rutile ruthenium(IV) oxide, (100) facet, 8.9 Å film by r2SCAN meta-GGA => density of states within about 0.2 eV of the Fermi energy 0.499 states/eV per atom
Ti3NbGe8 [C222], Hf substituting for Ti (site 2 of 2), 1 in 6 by r2SCAN meta-GGA => density of states within about 0.4 eV of the Fermi energy 0.306 states/eV per atom
Zr2TiGeO8 [C222], Nb replacing Ti (NbTi), 1 in 4 by DFT (PBEsol) => total spin moment per cell 1 μ_B, highest spin moment of any atom 0.210 μ_B
ordered Hg0.5Zn0.5Se0.5Te0.5 [Pmn21], (100) facet, 8.5 Å film by r2SCAN meta-GGA => mean nearest-neighbor separation 2.534 angstrom, extent of the slab's atomic coordinates along the surface normal 7.308 angstrom, separation of the closest pair of atoms 2.394 angstrom